formula, symmetry, system, theory, calculated band gap [eV]
CuO, No. 131, uniaxial strain ε = -2.4% along [001], DFT-HSE06, 0.00
NbOClBr2, No. 5, -, r2SCAN+D3(BJ), 2.34